Calculated properties

Within r²SCAN+rVV10, the reaction BH3(g) → BH2* + H* (dissociative adsorption) at the two atoms of one dimer (bare Si and bare Si) on bare Si(001)-2×1 in a supercell containing four dimers (1.18 nm² cell) (remark: this method missed its lab check on barriers) is found to have an E_a from the adsorbed state of 0.08 eV, a ΔE‡ measured from the infinitely separated reactants of -2.12 eV and an activation energy for the back reaction of 0.03 eV. The reaction O-H* + TiI4 → O-TiI3* + HI (first ligand exchange) on α-cristobalite SiO2(101) surface with 4.9 single silanol groups/nm² (1.63 nm² cell) was studied in HSE06-D3(BJ)//r²SCAN+rVV10 (remark: r2SCAN+rVV10 missed its lab check on barriers), where its activation energy E_a measured from the adsorbed state equals 0.71 eV, its energy of the activated complex with the isolated reactants taken as zero equals -0.30 eV, its reverse activation barrier E_a,r with respect to the adsorbed products equals 0.78 eV and its overall kinetic barrier (largest E_later − E_earlier over all pairs of states, counting desorption) equals 0.71 eV.